First-principles data

Calculations on the iron–calcium complex (Fe_{Ga}–Ca_{Ga}) in wurtzite gallium nitride (charge -1, spin 5/2, about Cs symmetry, nucleus: Ga with 4 N at 1.95 to 1.96 Å, 3.16 Å from the atom with the most spin) with PBEsol on HSE06 geometries (remark: the isotropic part lacks core polarization) yield an isotropic ⁶⁹Ga hyperfine coupling a of 10.2 MHz and an axial ⁶⁹Ga hyperfine coupling b (A∥ = a + 2b) of 0.99 MHz.